First-principles data

r2SCAN meta-GGA run on a-InGaZnO4 (low density, 4.75 g/cc), Zn atom (bonded to 4 O; 3.25 Å from the defect) at an O vacancy (charge 0; the missing O was bonded to 2 In and 1 Ga; nearest metals Ga at 1.9 Å, In at 1.9 Å, In at 2.4 Å, Zn at 3.3 Å and Zn at 3.4 Å) (remark: not checked against measurements; a learned potential made the glass; the structure isn't a minimum in HSE06; with the core hole its sign may differ) finished: initial-state Zn 1s core-level binding energy shift relative to the Zn average in the defect-free film = 0.45 eV, initial-state contribution to the Zn 1s binding energy shift, referenced to the same atom with no defect present = 0.23 eV